DFT results

According to SCAN+rVV10, Rb2Mg2BiAs (Imma) (remark: doubtful: it includes the strain energy of another functional's geometry) has an energy of mixing from RbMgAs and RbMgBi in the P4/nmm structure of 18.95 meV/atom. According to r²SCAN+D4, Rb4Mg4BiAs3 (I4mm) (remark: doubtful: it includes the strain energy of another functional's geometry) has an energy of mixing from RbMgAs and RbMgBi in the P4/nmm structure of 19.02 meV/atom.